Simulation summary

Compound  Case  Theory  Remark  Result
lone Sb atom on free-standing graphene with a triangular tetravacancy (central C and its three neighbours missing) singly H-terminated at its 6 rim sites  -  r2SCAN+rVV10  this method missed its lab check  binding energy (at its deepest site, against the free atom, positive if bound) 0.76 eV; energy relative to the free atom (at the transition state for passing through) 0.54 eV; energy relative to bulk Sb (at its deepest site) 2.03 eV; energy relative to bulk Sb (at the transition state for passing through) 3.33 eV; energy relative to an adatom on the pristine sheet (at its deepest site) -0.59 eV; energy relative to an adatom on the pristine sheet (at the transition state for passing through) 0.71 eV
vapor-phase conversion of Ni(PF3)3 into Ni(SiH2Cl)Cl(PF3)3 via SiH2Cl2 oxidative addition  -  ωB97M-V//ωB97X-D3(BJ)  this method missed its lab check on transition metals' reaction enthalpies; a species has a lower, rearranged form  reaction enthalpy at 298 K 11.9 kJ/mol; Gibbs energy of reaction at 100 °C and 1 bar 82.8 kJ/mol; Gibbs energy of reaction at 200 °C and 1 bar 102.3 kJ/mol; Gibbs energy of reaction at 300 °C and 1 bar 121.6 kJ/mol; Gibbs energy of reaction at 400 °C and 1 bar 140.8 kJ/mol
F at the Mo(110)/TiN(111) coincidence interface with N-terminated TiN  one solute atom per 0.98 nm², matched at 14:13 surface cells, rotated by 0.8°, TiN strained by 0.2% and -2.7%  RPBE  the same calculation in r2SCAN missed its lab check; an idealized interface, with no sites tried inside the TiN; the fracture surfaces are metastable  Rice-Wang change in the work of separation per solute atom (negative if embrittling) (solute on the TiN fracture surface) -2.97 eV
antiparallel bilayer of GaS on H-MoTe2 with its upper layer shifted 5/12 of the cell's long diagonal from AbA AccA stacking  sites lettered from the bottom, anions in capitals, strained to a common lattice, AbA BaaB is at 1/3  r2SCAN+rVV10  not checked against measurements  energy relative to AbA BaaB stacking 9.29 meV per unit cell; interlayer spacing between the facing atomic planes 3.474 Å; electrostatic potential step (vacuum above minus below) 28.2 mV